Formula	System	Functional	Remark	Result
amorphous phase of HfAl<sub>2</sub>O<sub>5</sub>	reaction Al-O + H2 → Al-H + H-O of one molecule with one Al-O bond, initial state with the molecule next to one 1.66 Å bond chosen for a low-lying TS, where the attacked Al has 4 O neighbors and the leaving O has 2 Al, at 139° to that bond	r2SCAN+rVV10	a learned potential made the glass; other bonds change too	Bader charge on the attacked Al atom 2.49 e; Bader charge q(O) of the leaving atom -1.58 e; net Bader charge on the reacting molecule's attacking H 0.04 e; transferred-H Bader charge -0.08 e
amorphous phase of Al<sub>3</sub>O<sub>3</sub>N	reaction Al-O + NH3 → Al-NH2 + H-O of one molecule with one Al-O bond, at one 1.86 Å bond picked as typical, with the attacked Al bonded to 5 O and 1 N, and the leaving O to 3 Al at angles of 129° and 140° to the bond, at the transition state	r2SCAN+rVV10	a learned potential made the glass; other bonds change too	Bader charge on the attacked Al atom 2.46 e; Bader charge q(O) of the leaving atom -1.60 e; q<sub>Bader</sub>(N of the molecule) -1.58 e; transferred-H Bader charge 0.54 e